Simulation summary

According to transition-state theory on rev-vdW-DF2//r2SCAN+rVV10 (no better than guessing on published processes), the initial uptake of (cyclopentadienyl)tris(dimethylamido)hafnium with no inhibitor on pristine NiAl(110) against an amorphous SiO2 surface carrying 4.1 OH groups per nm² (precursor pressure of 10 Pa) (remark: this method missed its lab check on sticking probabilities; first steps on ideal surfaces, not a film's selectivity; one patch of a glass that a learned potential made; the limits are for a further step that takes 1 s or no time; the slab has a lower form; this approach missed its lab check on selectivity; uptake on NiAl(110) may be too high) has a lower limit of log10 of the uptake rate on NiAl(110) over that on SiO2 (150 °C) of -7.8, a lower limit of log10 of the uptake rate on NiAl(110) over that on SiO2 (250 °C) of -7.8, a lower limit of log10 of the uptake rate on NiAl(110) over that on SiO2 (350 °C) of -7.8, a upper limit of log10 of the uptake rate on NiAl(110) over that on SiO2 (150 °C) of -3.3, a upper limit of log10 of the uptake rate on NiAl(110) over that on SiO2 (250 °C) of -4.6 and a upper limit of log10 of the uptake rate on NiAl(110) over that on SiO2 (350 °C) of -5.3.